First-principles data

NbMo2CrN4 (P3m1), O_N defect (next to 6 Mo), 1/16 substitution / HSE12 (remark: doubtful: the cells may differ in a second way, such as a distortion that only some of them made, so their differences needn't come from the stated change) / electronic density of states near the Fermi level (within about 0.4 eV): 0.295 states/eV per atom